Calculated properties

- zinc-blende Si0.5Ge0.5 in F-43m, complex formed by phosphorus replacing germanium and phosphorus replacing silicon, an ordered alloy: DFT-HSE06 (remark: P_Ge–P_Si can rearrange into a lower defect) transition level above valence band (+1/0) 0.52 eV, transition level below conduction band (+1/0) 0.57 eV
- KPrF4 in Pnma, (100) surface, ending in half a plane of F over 2 F and F, from the bulk band edges: DFT-HSE06 (remark: 4f levels left out) electron affinity 0.06 eV